{"compound": "Au2PbPSb", "space_group": "No. 38", "system": "+3.6% strain along the [010] axis, no transverse cell relaxation", "method": "r²SCAN", "calculated band gap [eV]": 0.00}
{"compound": "KAlTi2O6", "space_group": "No. 38", "system": "lattice fixed to that of KAlZr2O6", "method": "r²SCAN", "remark": "doubtful", "hole mass (harmonic mean over directions) [m_e]": 1.992}
{"compound": "Sr2SnPbO6", "space_group": "No. 123", "method": "MACE-MPA-0 (machine-learned potential)", "formation energy [eV per atom]": -2.04}
{"compound": "HgGeO3", "space_group": "No. 155", "method": "PBE+D3", "calculated band gap [eV]": 0.00}
{"compound": "cubic BZO", "system": "under uniaxial strain of +0.8% in the [111] direction", "method": "DFT-LDA", "remark": "doubtful", "static dielectric constant": 56.4, "measured": "unstrained BaZrO3 (Pm-3m): static permittivity 40 (ceramic, at 7 GHz)"}
{"compound": "lithium gallium oxide", "space_group": "No. 194", "method": "DFT-LDA", "density [g/cm³]": 4.295, "mean distance to the nearest neighbour [Å]": 1.805, "lattice constant a [Å]": 2.963, "lattice constant c [Å]": 11.05, "mean distance from the Li site to its 2 nearest neighbours [Å]": 1.743, "measured": "LiGaO2 (phase not stated): density 4187 kg/m³ (single crystal, orthorhombic 2mm)"}
{"compound": "CaCu5-type YCo5", "method": "GGA-PBE", "formation energy [eV per atom]": -0.11}
{"compound": "WMoS2Te2", "space_group": "No. 187", "system": "-4.5% strain along the [1-100] axis, no transverse cell relaxation", "method": "rVV10", "energy relative to the unstrained cell [meV/atom]": 26.25, "uniaxial stress, positive in tension [GPa]": -8.611}
{"compound": "FeLa2BiO6", "space_group": "R-3", "system": "+0.8% uniaxial strain along [1-100]", "method": "r²SCAN", "lattice constant c [Å]": 13.90, "density [g/cm³]": 7.304, "mean distance to the nearest neighbour [Å]": 2.132, "shortest distance from O to its first shell of neighbours [Å]": 2.023, "longest distance from O to its first shell of neighbours [Å]": 2.044, "mean transverse strain [%]": -0.294}
{"compound": "InGaPAs", "space_group": "R3m", "method": "PET-OMat-S (machine-learned potential)", "bulk modulus [GPa]": 58}
{"compound": "normal spinel magnesium orthostannate", "method": "GGA-PBEsol", "lattice constant a [Å]": 8.582, "density [g/cm³]": 4.861, "mean distance to the nearest neighbour [Å]": 2.003, "measured": "a = 8.597 Å (spinel), density 4.864 g/cm³ (spinel, X-ray density)"}
{"compound": "Y3CCl5", "space_group": "No. 189", "method": "r²SCAN", "remark": "doubtful", "hole mass (harmonic mean over directions) [m_e]": 0.660}